Calculated properties

a single Mo adatom on bare C54-TiSi2(001), unreacted with the surface | PBEsol (remark: the same calculation in r2SCAN+rVV10 missed its lab check; rests on an intact structure that is metastable against reacting with the surface; the thin slab distorts; the surface is metastable, as it has a lower form) | energy gain on adsorption of an isolated atom, E(slab) + E(free atom) − E(adatom/slab): 5.03 eV